DFT results

formula, case, theory, remark, slope of the defect formation energy versus biaxial strain in the (001) plane (tensile positive) for charge state 0 [meV/%], "∂E_form/∂ε for [100] uniaxial loading with free lateral relaxation, tensile strain positive, charge 0 [meV/%]"
cassiterite (SnO₂), "Sc_Sn defect, in its lowest form at each charge", DD-r2SCAN, the supercell may bias an open shell's anisotropy; not checked against measurements, -65, -13